compound	system	method	remark	result
α-cristobalite SiO2(101) slab with single (Q3) silanols at a coverage of 4.9 nm⁻²	N atom (in a molecule with no bond to the surface; bonded to 2 C and Sn) of intact adsorbed Sn(NMe2)4, areal coverage of 0.61 per square nanometer	r2SCAN ΔSCF on r2SCAN+rVV10 geometries	its lab check passed, but had no case like this	N 1s BE (vs. E_vac of the adsorbate-free surface, one-point calibration to experiment) 404.26 eV
non-crystalline Si3N4 functionalized with NH2 at 4.3 groups/nm² and NH at 4.3 groups/nm²	surface N atom (bonded to H and Si, and to Si of the adsorbate; 1.1 Å below the adsorbate-free surface's top heavy atom) beside intact adsorbed SiCl4, areal coverage of 0.86 per square nanometer	PBEsol ΔSCF on r2SCAN+rVV10 geometries	its lab check passed, but had no case like this; one small patch, and a learned potential made the glass; the surface is metastable, as it has a lower form; a bond of the surface opens	N 1s BE (vs. E_vac of the adsorbate-free surface, one-point calibration to experiment) 401.74 eV; N 1s chemical shift referenced to the substrate's own N 1s line 0.58 eV